DFT results

r²SCAN run on tetragonal Ba2 Mg1 Pd4 Sb3 (space group P-4m2) finished: average net Bader charge per Ba atom = 1.27 e, average net Bader charge per Mg atom = 1.48 e, average net Bader charge per Pd atom = -0.84 e, average net Bader charge per Sb atom = -0.21 e
r²SCAN run on tetragonal B1 Na1 O4 Zn2 (space group I-42m) finished: average net Bader charge per Na atom = 0.87 e, average net Bader charge per Zn atom = 1.28 e, average net Bader charge per B atom = 2.42 e, average net Bader charge per O atom = -1.46 e
r2SCAN+rVV10 run on rhombohedral H1 Nb1 Se1 Te1 (space group R3m) finished: average net Bader charge per Nb atom = 1.55 e, average net Bader charge per H atom = -0.46 e, average net Bader charge per Te atom = -0.39 e, average net Bader charge per Se atom = -0.70 e
r2SCAN+rVV10 run on triclinic C2H14F4O5SZr (space group P-1) finished: average net Bader charge per Zr atom = 2.85 e, average net Bader charge per H atom = 0.41 e, average net Bader charge per C atom = -0.19 e, average net Bader charge per O atom = -1.29 e, average net Bader charge per S atom = 1.24 e, average net Bader charge per F atom = -0.77 e